First-principles data

Crystal; Symmetry; Method; Result; lab value
zinc-blende copper monoxide; -; r2SCAN; formation energy -0.54 eV per atom; CuO (C2/c): formation enthalpy -37.1 kcal/mol (298 K)
pyrochlore lutetium digermanate; No. 227; r2SCAN+rVV10; surface energy of the lowest termination of (001) 2.001 J/m²; -